Calculated properties

formula; symmetry; theory; result
ordered BiSbAs0.5P1.5; Cm, #8; r2SCAN meta-GGA; "mean separation ⟨d⟩ between arsenic and its 6 closest neighbors 3.000 Å; mean separation ⟨d⟩ between phosphorus and its 6 closest neighbors 2.983 Å"
Tl3Sb2AsTe6; C2/m; r2SCAN meta-GGA; "mean separation ⟨d⟩ between arsenic and its 6 closest neighbors 2.946 Å; mean separation ⟨d⟩ between antimony and its 6 closest neighbors 3.091 Å"
ordered CaCu4Sb1.5As0.5; Amm2, #38; r2SCAN meta-GGA; mean separation ⟨d⟩ between arsenic and its 6 closest neighbors 2.508 Å
MoCrAs4; Cm; r2SCAN meta-GGA; mean separation ⟨d⟩ between arsenic and its 6 closest neighbors 2.618 Å
La8As3PSe4; C2, #5; r2SCAN meta-GGA; "mean separation ⟨d⟩ between arsenic and its 6 closest neighbors 3.046 Å; mean separation ⟨d⟩ between phosphorus and its 6 closest neighbors 2.998 Å"